When charge-neutral OV in 3C-SiC with a pair of germanium atoms in cap positions at an applied strain of (+1.5, +1.5, −1.5)% is calculated with ΔSCF r2SCAN, the zero-phonon line is 0.9791 eV.

When the NV⁻ center in 3C-SiC under (+2, +2, −1)% strain is calculated with ΔSCF r2SCAN, the zero-phonon line is 0.8059 eV.

We ran PBE on hexagonal boron nitride with substitutional carbon at sites B(-1,0), B(1,1), N(0,0) and N(1,0) and found that its zero-phonon line is 2.145 eV, its Huang–Rhys S factor is 1.89, its τ_rad is 10.2 ns, its dipole moment difference between excited and ground states is 11.4 D and its T1 energy above the ground state is 1.75 eV.